First-principles data

[PBEsol on HSE06 geometries] SiO2 on Si0.75Ge0.25(110) strained to Si, Si dangling bond (backed by three Si, a centre of the Pb family) (charge 0; spin moment 1 μB; 1.0 Å into the Si0.75Ge0.25 from the interface; nearest its centre are Si at 0.0 Å, Si at 2.3 Å and Si at 2.3 Å) in a stack (remark: atoms' shifts narrowly missed their lab check; one small model of the interface): defect-induced initial-state Si 2p core-level shift for one atom 0.0 Å from the defect center = 0.11 eV, mean initial-state Si 2p core-level shift (CLS) in binding energy due to the defect for 3 atoms at 2.3 Å from its centre = 0.02 eV, mean initial-state O 1s core-level shift (CLS) in binding energy due to the defect for 2 atoms at 3.3 Å from its centre = 0.00 eV, mean initial-state Si 2p core-level shift (CLS) in binding energy due to the defect for 2 atoms at 3.7 Å from its centre = 0.03 eV, mean initial-state Si 2p core-level shift (CLS) in binding energy due to the defect for 3 atoms at 3.8 Å from its centre = 0.00 eV, mean initial-state Si 2p core-level shift (CLS) in binding energy due to the defect for 2 atoms at 3.9 Å from its centre = -0.01 eV
[PBEsol on HSE06 geometries] HfO2 on Si(001), Si vacancy (charge 0; 0.4 Å into the Si from the interface; nearest its centre are O at 2.0 Å, Si at 2.1 Å and Si at 2.2 Å) in a stack (remark: atoms' shifts narrowly missed their lab check; one small model of the interface): defect-induced Si 2p core-level binding energy shift (initial-state approximation, single atom at 3.9 Å from the defect centre, higher-valued of 2 groups there) = 0.35 eV, defect-induced initial-state O 1s core-level shift for one atom 3.9 Å from the defect center = -0.03 eV, defect-induced initial-state O 1s core-level shift for one atom 4.0 Å from the defect center = -0.11 eV, defect-induced initial-state O 1s core-level shift for one atom 4.1 Å from the defect center = 0.08 eV
[PBEsol on HSE06 geometries] orthorhombic Hf0.5Zr0.5O2(100) on amorphous SiO2, O vacancy (charge -2; 0.4 Å into the orthorhombic Hf0.5Zr0.5O2 from the interface; nearest its centre are Si at 1.0 Å, Zr at 2.1 Å and Hf at 2.2 Å) in a stack (remark: atoms' shifts narrowly missed their lab check; one small model of the interface; the alloy is an ordered stand-in): defect-induced initial-state Si 2p core-level shift for one atom 3.5 Å from the defect center = -0.80 eV, defect-induced initial-state O 1s core-level shift for one atom 3.6 Å from the defect center = -0.65 eV, defect-induced initial-state O 1s core-level shift for one atom 3.8 Å from the defect center = -0.37 eV, defect-induced initial-state Hf 4f core-level shift for one atom 3.8 Å from the defect center = -0.55 eV
[PBEsol on HSE06 geometries] SiO2/Si(110) interface, O vacancy (charge 0; 0.9 Å into the amorphous SiO2 from the interface; nearest its centre are Si at 1.4 Å, Si at 1.4 Å and O at 2.4 Å) in a stack (remark: atoms' shifts narrowly missed their lab check; one small model of the interface): initial-state Si 2p core-electron binding energy shift (ΔCEBE) induced by the defect on one atom lying 1.4 Å from its centre, the lower in value of 2 classes at that radius = -0.24 eV, defect-induced Si 2p core-level binding energy shift (initial-state approximation, single atom at 1.4 Å from the defect centre, higher-valued of 2 groups there) = 0.21 eV, defect-induced initial-state O 1s core-level shift for one atom 2.4 Å from the defect center = 0.13 eV, defect-induced initial-state O 1s core-level shift for one atom 2.5 Å from the defect center = 0.13 eV, defect-induced initial-state O 1s core-level shift for one atom 2.6 Å from the defect center = 0.07 eV, defect-induced initial-state Si 2p core-level shift for one atom 3.2 Å from the defect center = 0.19 eV
[PBEsol on HSE06 geometries] Si2N2O on Si(001), N vacancy (charge +1; 2.7 Å into the amorphous Si2N2O from the interface; nearest its centre are O at 0.7 Å, Si at 1.9 Å and Si at 1.9 Å) in a stack (remark: atoms' shifts narrowly missed their lab check; one small model of the interface; atoms move off their sites): defect-induced initial-state Si 2p core-level shift for one atom 3.4 Å from the defect center = 0.50 eV, defect-induced initial-state Si 2p core-level shift for one atom 3.5 Å from the defect center = 0.41 eV, defect-induced initial-state N 1s core-level shift for one atom 3.5 Å from the defect center = 0.61 eV
[PBEsol on HSE06 geometries] amorphous Al2O3 on amorphous SiO2, O vacancy (charge +2; 2.9 Å into the amorphous SiO2 from the interface; nearest its centre are O at 2.3 Å, Si at 2.4 Å and O at 2.5 Å) in a stack (remark: atoms' shifts narrowly missed their lab check; one small model of the interface): initial-state Si 2p core-electron binding energy shift (ΔCEBE) induced by the defect on one atom lying 3.8 Å from its centre, the lower in value of 2 classes at that radius = 0.96 eV, defect-induced Si 2p core-level binding energy shift (initial-state approximation, single atom at 3.8 Å from the defect centre, higher-valued of 2 groups there) = 2.56 eV, defect-induced initial-state Si 2p core-level shift for one atom 3.9 Å from the defect center = 1.23 eV, defect-induced initial-state O 1s core-level shift for one atom 3.9 Å from the defect center = 0.85 eV, defect-induced initial-state Si 2p core-level shift for one atom 4.0 Å from the defect center = 1.53 eV
[PBEsol on HSE06 geometries] SiO2 on Si0.5Ge0.5(001) biaxially strained to the Si lattice constant, interstitial H (charge -1; 7.9 Å into the Si0.5Ge0.5 from the interface; nearest its centre are H at 0.0 Å, Si at 1.6 Å and Si at 2.4 Å) in a stack (remark: atoms' shifts narrowly missed their lab check; one small model of the interface; the alloy is an ordered stand-in): defect-induced initial-state Si 2p core-level shift for one atom 2.7 Å from the defect center = -0.40 eV, defect-induced initial-state Si 2p core-level shift for one atom 2.8 Å from the defect center = -0.22 eV, defect-induced initial-state Ge 2p core-level shift for one atom 2.9 Å from the defect center = -0.24 eV, defect-induced initial-state Si 2p core-level shift for one atom 2.9 Å from the defect center = -0.21 eV, defect-induced initial-state Ge 2p core-level shift for one atom 4.2 Å from the defect center = -0.59 eV, mean initial-state Ge 2p core-level shift (CLS) in binding energy due to the defect for 2 atoms at 4.4 Å from its centre = -0.21 eV
[PBEsol on HSE06 geometries] pseudomorphic Si0.5Ge0.5/Si(001), Si vacancy (charge 0; 7.7 Å into the Si0.5Ge0.5 from the interface; nearest its centre are Ge at 2.0 Å, Si at 2.1 Å and Si at 2.1 Å) in a stack (remark: atoms' shifts narrowly missed their lab check; one small model of the interface): defect-induced initial-state Si 2p core-level shift for one atom 3.8 Å from the defect center = -0.04 eV, mean initial-state Ge 2p core-level shift (CLS) in binding energy due to the defect for 2 atoms at 3.9 Å from its centre = -0.08 eV, mean initial-state Si 2p core-level shift (CLS) in binding energy due to the defect for 4 atoms at 3.9 Å from its centre = -0.09 eV, defect-induced initial-state Si 2p core-level shift for one atom 4.0 Å from the defect center = -0.11 eV, defect-induced initial-state Ge 2p core-level shift for one atom 4.4 Å from the defect center = -0.01 eV
[PBEsol on HSE06 geometries] HfSiO4/Si(001) interface, Si dangling bond (backed by two Si and one O) (charge +1; 1.0 Å into the Si from the interface; nearest its centre are Si at 0.0 Å, O at 1.6 Å and Si at 2.3 Å) in a stack (remark: atoms' shifts narrowly missed their lab check; one small model of the interface): defect-induced initial-state Si 2p core-level shift for one atom 0.0 Å from the defect center = 1.44 eV, defect-induced initial-state O 1s core-level shift for one atom 1.6 Å from the defect center = 0.86 eV, mean initial-state Si 2p core-level shift (CLS) in binding energy due to the defect for 2 atoms at 2.3 Å from its centre = 0.71 eV, defect-induced initial-state Si 2p core-level shift for one atom 3.0 Å from the defect center = 0.44 eV, defect-induced initial-state Si 2p core-level shift for one atom 3.2 Å from the defect center = 0.55 eV, defect-induced initial-state Si 2p core-level shift for one atom 3.3 Å from the defect center = 0.51 eV
[PBEsol on HSE06 geometries] Si3N4/Si(001) interface, interstitial H (charge +1; 2.2 Å into the Si from the interface; nearest its centre are H at 0.0 Å, Si at 1.6 Å and Si at 1.8 Å) in a stack (remark: atoms' shifts narrowly missed their lab check; one small model of the interface): defect-induced Si 2p XPS binding energy shift in the initial-state approximation for an atom located 3.2 Å from the center of the defect, ranked 2nd of the 3 types there in descending order of value = 0.32 eV, initial-state ΔBE(Si 2p) due to the defect (single atom, highest ΔBE of 3 site types 3.2 Å from defect center) = 0.47 eV, defect-induced initial-state Si 2p core-level shift for one atom 3.3 Å from the defect center = 0.52 eV, defect-induced initial-state Si 2p core-level shift for one atom 3.5 Å from the defect center = 0.31 eV, defect-induced initial-state Si 2p core-level shift for one atom 3.6 Å from the defect center = 0.32 eV, defect-induced initial-state N 1s core-level shift for one atom 3.6 Å from the defect center = 0.34 eV